Calculated properties

According to DFT (PBEsol), the band of the rock of CH3 bonded to Hf (the lower in wavenumber of 2 such; one mode per cell) at the reacting site after the step O-H* + Hf(MeCp)2Me(OMe) → O-Hf(MeCp)2Me* + MeOH on low-cristobalite SiO2(101) (single-silanol coverage: 4.9 nm⁻²) (supercell cross-section 1.6 nm²) (remark: not checked against measurements; the product may have lower forms; rough, from few k-points) has an IR intensity per cell summed over both in-plane directions of 3.2 km/mol.

At the rev-vdW-DF2 level, the band of the antisymmetric C-H stretch of CH3 bonded to N (mixed with the antisymmetric C-H stretch of CH3 bonded to C; the higher in wavenumber of 2 such; 2 modes per cell) at the reacting site after the step Si-H* + Mo(NtBu)2(NMe2)2 → Si-Mo(NtBu)2(NMe2)* + HNMe2 on H-saturated Si(100)-2×1 (two H per dimer, one on each Si) (supercell cross-section 1.2 nm²) (remark: not checked against measurements; the product may have lower forms) shows an integrated IR absorption intensity per cell, polarised along the surface normal of 2.2 km/mol.

At the DFT (PBEsol) level, the band of the symmetric N-H stretch of hydrogen-bonded NH2 bonded to Hf and Si (one mode per cell) at the reacting site before the step N-HfCl3* + NH3 → N-HfCl2(NH2)* + HCl (earlier: HfCl4 binds at N-H and loses Cl as HCl) on β-Si3N4(0001) with 6.0 NH2 and 6.0 NH per nm² (1.5 nm² cell) (remark: not checked against measurements) shows an integrated IR absorption intensity per cell, polarised along the surface normal of 0.0 km/mol.